InGaSb2 (space group P4/mmm), +2% uniaxial strain along [110]
functional: DFT-r2SCAN
volume: 26.4 Å³ per atom